Simulation summary

amorphous HfAl2O5, one He atom, at one cell's bottleneck, in a ring of 2 Al, 2 Hf and 4 O atoms, centred 1.59 Å from the nearest atom of the undisturbed glass, closest contact He to O 1.99 Å, at the transition state / r²SCAN+rVV10 (remark: a learned potential made the glass) / atoms-in-molecules (AIM) charge on helium: -0.04 e / maximum atomic displacement of the glass: 0.41 Å / energy cost of deforming the glass: 0.53 eV
amorphous phase of Nb$_{2}$O$_{5}$, one He atom, static, min.-energy site, 1 cell, d(center–nearest atom) = 2.77 Å in pristine glass, min. contact d(He···O) = 2.80 Å / r²SCAN+rVV10 (remark: a learned potential made the glass) / atoms-in-molecules (AIM) charge on helium: -0.01 e / maximum atomic displacement of the glass: 0.03 Å / energy cost of deforming the glass: 0.00 eV
a-SiO$_{2}$ with OH:Si = 1:6 (Si$_{36}$O$_{75}$H$_{6}$ cell), one He atom, transition-state structure in the ring of 9 Si and 9 O forming one cell's limiting constriction, whose centre lies 2.05 Å from the nearest atom of the undistorted network, shortest contact 2.33 Å from guest He to host O / r²SCAN+rVV10 (remark: the glass is a bond-switching model) / atoms-in-molecules (AIM) charge on helium: -0.02 e / maximum atomic displacement of the glass: 0.37 Å / energy cost of deforming the glass: 0.09 eV
amorphous phase of ZrSiO$_{4}$, one He atom, static, min.-energy site, 1 cell, d(center–nearest atom) = 2.86 Å in pristine glass, min. contact d(He···O) = 2.87 Å / r²SCAN+rVV10 (remark: a learned potential made the glass) / atoms-in-molecules (AIM) charge on helium: -0.01 e / maximum atomic displacement of the glass: 0.01 Å / energy cost of deforming the glass: 0.00 eV
cubic InP (indium phosphide) (space group F-43m, no. 216), He_i at a (110) anti-phase boundary (APB), after in-plane rigid-body translation from the ideal configuration, in the 0 charge state / r²SCAN / Bader charge of He at the lowest-energy site in the fault: -0.07 e / shortest interatomic distance from He at its lowest-energy position in the fault: 2.568 Å / Bader charge of He far from the fault: -0.07 e / nearest-neighbor distance of He far from the fault: 2.594 Å / ΔV$_{rel}$ at a site remote from the fault plane: 3.8 Å3
CuAl2 (space group I4/mcm), interstitial He, most stable site, He next to 2 Al, host Al displaced off the lattice sites / r²SCAN / partial charge on helium from Bader analysis: -0.15 e / He Bader volume: 5.9 Å3
cubic Ir (iridium) (space group Fm-3m, no. 225), interstitial He ($\mathrm{He_{i}}$) diffusion, at the top of the highest barrier on the 3D diffusion pathway, 2 Ir neighboring He / r²SCAN / partial charge on helium from Bader analysis: -0.08 e / He Bader volume: 2.8 Å3
hexagonal ZnO (zinc oxide) (space group P6$_{3}$mc, no. 186), He interstitial at the (10-10) IDB* inversion domain boundary, defect charge of 0 / r²SCAN / Bader charge of He at the lowest-energy site in the fault: -0.05 e / shortest interatomic distance from He at its lowest-energy position in the fault: 2.2 Å / Bader charge of He far from the fault: -0.05 e / nearest-neighbor distance of He far from the fault: 2.143 Å / ΔV$_{rel}$ at a site remote from the fault plane: 3.2 Å3
carbon-doped oxide (SiCOH) with two CH3 for every three Si (amorphous Si$_{27}$C$_{18}$O$_{45}$H$_{54}$ model), one He atom, static, min.-energy site, 1 cell, d(center–nearest atom) = 2.96 Å in pristine glass, min. contact d(He···O) = 2.98 Å / r²SCAN+rVV10 (remark: the glass is a bond-switching model) / atoms-in-molecules (AIM) charge on helium: -0.01 e / maximum atomic displacement of the glass: 0.02 Å / energy cost of deforming the glass: 0.00 eV
amorphous phase of Si$_{3}$N$_{4}$, one He atom, transition-state structure in the ring of 5 Si and 5 N forming one cell's limiting constriction, whose centre lies 1.91 Å from the nearest atom of the undistorted network, shortest contact 2.10 Å from guest He to host N / r²SCAN+rVV10 (remark: a learned potential made the glass) / atoms-in-molecules (AIM) charge on helium: -0.06 e / maximum atomic displacement of the glass: 0.20 Å / energy cost of deforming the glass: 0.24 eV
SiO$_{2}$ (amorphous, densified), one He atom, static, min.-energy site, 1 cell, d(center–nearest atom) = 2.86 Å in pristine glass, min. contact d(He···O) = 2.87 Å / r²SCAN+rVV10 (remark: the glass is a bond-switching model) / atoms-in-molecules (AIM) charge on helium: -0.01 e / maximum atomic displacement of the glass: 0.01 Å / energy cost of deforming the glass: 0.00 eV
Si$_{32}$P$_{4}$O$_{74}$ model of phosphosilicate glass with one phosphorus atom per eight silicon atoms, one He atom, static, min.-energy site, 1 cell, d(center–nearest atom) = 3.04 Å in pristine glass, min. contact d(He···O) = 3.08 Å / r²SCAN+rVV10 (remark: the glass is a bond-switching model) / atoms-in-molecules (AIM) charge on helium: -0.01 e / maximum atomic displacement of the glass: 0.20 Å / energy cost of deforming the glass: 0.00 eV